Simulation summary

HSE06 predicts that tungsten incorporated on the indium sublattice adjacent to an indium-site vacancy (WIn–VIn) in monoclinic InGaZnO₄ (IGZO) (space group P2/m) (Ga and Zn ordered in rows, charge +1, spin 1/2, on the In site with 6 O at a mean 2.19 Å and the In site with 6 O at a mean 2.19 Å, about C1 symmetry, nucleus: O with 1 Zn at 2.02 Å and 2 In at 2.22 to 2.23 Å, with the most spin) has a Fermi contact hyperfine coupling a_iso of ¹⁷O of -50.4 MHz, an anisotropic ¹⁷O hyperfine coupling constant b (A∥ = a + 2b) of -133 MHz, a ¹⁷O NQCC of -14.6 MHz, an EFG asymmetry parameter η of 0.02, an integrated spin magnetization in the atom's Voronoi volume of 0.929 electrons and a Ns↑ − Ns↓ in the atom's PAW sphere of 0.013 electrons.